Q: What does RPBE//rev-vdW-DF2 give for the Mo(CH₂CHCH₂)* + O* → Mo(CH₂CHCH)* + OH* step on the (110) surface of Mo (remark: this method puts whole depositions too far uphill)?
A: The reaction energy with each species adsorbed separately is 0.86 eV.

Task: estimate the r²SCAN result for SiO₂ (P3₁21, #152) (α-quartz polymorph, unconfined uniaxial compression parallel to [21̄1̄0]).
Answer: interatomic distance of the most elongated Si-O neighbor pair at 10% strain in compression 1.624 Å, interatomic distance of the most elongated Si-O neighbor pair at 12% strain in compression 1.627 Å, interatomic distance of the most elongated Si-O neighbor pair at 14% strain in compression 1.631 Å, interatomic distance of the most elongated Si-O neighbor pair at 16% strain in compression 1.637 Å, interatomic distance of the most elongated Si-O neighbor pair at 18% strain in compression 1.644 Å and interatomic distance of the most elongated Si-O neighbor pair at 19% strain in compression 1.648 Å

Q: What does r²SCAN+rVV10 give for the reaction Hf(OiPr)4 → C12H27HfO4* + H* (by C-H scission; Hf(OiPr)4 = tetraisopropoxohafnium) at a full inhibitor layer of butanethiol (bound by BuSH → C4H9S* + ½ H2; 6.1 per nm²), less one molecule per cell, on bare Cu(111) (1.48 nm² cell) (remark: an unconfirmed saddle)?
A: The Bader charge of the reacting C atom at the transition state is -0.17 e and the Bader charge of the reacting H atom at the transition state is -0.08 e.

Task: estimate the r²SCAN result for a Ga atom (with a share of the trapped electrons; neighbours O at 1.85, 1.88 and 1.90 Å; nearest metal In at 2.62 Å; 1.63 Å from the defect) at an O vacancy (charge 0; the missing O was bonded to 1 In, 1 Ga and 1 Zn; nearest metals In at 1.6 Å, Ga at 1.6 Å, Zn at 2.7 Å, Zn at 3.1 Å and Ga at 3.4 Å) in InGaZnO₄ with an amorphous structure (remark: a learned potential made the glass).
Answer: s-electron gain inside the atomic sphere vs. the same atom with no defect 0.05

Task: estimate the rev-vdW-DF2//r²SCAN+rVV10 result for the reaction O-H* + SiMe3(NEt2) → O-SiMe3* + HNEt2 (SiMe3(NEt2) = (diethylamino)trimethylsilane) on amorphous HfO₂ with 6.7 OH/nm² (cell footprint 1.19 nm²) (remark: not checked against measurements; one patch of a glass that a learned potential made).
Answer: reaction energy from the separated reactants to the adsorbed products -1.13 eV, reaction energy from the separated reactants to the separated products -0.66 eV, ΔE_rxn (separated reactants → separated products, surface annealed) -0.76 eV and energy of desorption of the volatile product 0.47 eV

Task: estimate the r²SCAN+rVV10//rev-vdW-DF2 result for C2H5 adsorbed on Al-terminated θ-CuAl2(001) precovered with 10.9 O per nm² (1.46 nm² cell) (remark: the same calculation in rev-vdW-DF2 missed its lab check on clean surfaces; the surface itself rearranges; an adsorbed state may be short-lived; the layer has a lower arrangement that the search missed; may include a further rebuilding of the surface).
Answer: formation energy relative to CH₄(g) and H₂(g) 0.40 eV and shift in adsorption energy vs. the clean surface (positive if weaker) -0.61 eV

Task: estimate the HSE06 ΔSCF on r²SCAN geometries result for a Zn atom (neighbours O at 1.94, 1.99, 2.03 and 2.03 Å; nearest metal Ga at 3.02 Å; 2.9 Å from the defect) at an O vacancy (charge +2; the missing O was bonded to 3 In and 1 Ga; nearest metals Ga at 2.1 Å, In at 2.3 Å, In at 2.4 Å, In at 2.8 Å and Zn at 2.9 Å) in amorphous 3:2:1 indium-gallium-zinc oxide (remark: not checked against measurements; a learned potential made the glass; includes a lasting rearrangement of the glass; without the cell's charged background, about 0.2 eV higher per unit of positive charge).
Answer: Zn 2p core-level shift (CLS) from the mean Zn binding energy in the pristine film -0.01 eV

Task: estimate the a collision-limit estimate on r²SCAN-D4//PBE0-D3(BJ) result for the gas-phase reaction Ir(thd)(C2H4)2 → Ir(thd)(C2H4) + C2H4 (thd: 2,2,6,6-tetramethyl-3,5-heptanedionato) (remark: not checked against measurements).
Answer: log10 of the upper limit to the high-pressure-limit rate constant (s⁻¹) at 200 °C -7.1, log10 of the upper limit to the high-pressure-limit rate constant (s⁻¹) at 300 °C -2.5 and log10 of the upper limit to the high-pressure-limit rate constant (s⁻¹) at 400 °C 0.7

Q: What does harmonic transition-state theory on r²SCAN+rVV10//rev-vdW-DF2 give for the reaction Ru(C6H6)(chd)* → Ru(cyclo[CH2CHCHCHCHCH])(C6H6)* + H* on Ru(0001) precovered with 7.5 NH per nm² (1.59 nm² cell, chd: 1,3-cyclohexadiene) (remark: the same calculation in rev-vdW-DF2 missed its lab check on clean surfaces' barriers; may be too fast, as any rise to the separated fragments isn't counted)?
A: The log10 of the forward rate constant in s⁻¹ at 200 °C is 5.2, the log10 of the forward rate constant in s⁻¹ at 300 °C is 6.5 and the log10 of the forward rate constant in s⁻¹ at 400 °C is 7.5.

Q: What does LC-ωPBE-D3(BJ)/SMD//B3LYP-D4 with no outer waters give for the reaction [Cu(H₂O)₄]⁺ + C₂H₂N₃⁻ ⇌ [Cu(C₂H₂N₃)(H₂O)] + 3 H₂O in aqueous solution (ligand, in any protonation state: 1,2,3-triazole) (remark: the same calculation in ωB97M-V/SMD missed its lab check; the method's mean absolute error on like measurements is 8.8 log units)?
A: The log10 of the association constant at 25 °C is 14.8.

Task: estimate the r²SCAN result for a Ga atom (bonded to 5 O; 2.91 Å from the defect) at interstitial H (charge -1; as a hydroxyl; nearest metals In at 2.7 Å, In at 2.7 Å, Ga at 2.9 Å, In at 3.0 Å and In at 3.0 Å) in amorphous In-Ga-O with In:Ga = 1:1 (remark: such values missed their lab check; a learned potential made the glass; metals trap two of the electrons, and in HSE06 such forms are almost never as stable as charge +1).
Answer: ⁷¹Ga quadrupolar coupling constant C_Q 20.0 MHz and EFG asymmetry parameter η 0.45

Q: What does optB88-vdW//r²SCAN+rVV10 give for the reaction [C3H4F3S]* + MoO2Cl2 → Cl* + [C3H4F3S]MoO2Cl at a full inhibitor layer of CF3C2H4SH (bound by CF3C2H4SH + NH2* → C3H4SF3* + NH3; 3.4 per nm²) on amorphous Si₃N₄ film surface with NH₂ and NH site densities of 4.3 and 4.3 nm⁻², respectively (cell footprint 1.16 nm²) (remark: not checked against measurements; from a constrained structure, not a true saddle; its edge-sharing tetrahedra may be unusually reactive; one patch of a glass that a learned potential made; the slab has a lower form; the true top may be higher)?
A: The transition-state energy referenced to the reactants at infinite separation is -0.32 eV and the activation energy Ea referenced to the adsorbed state is 0.32 eV.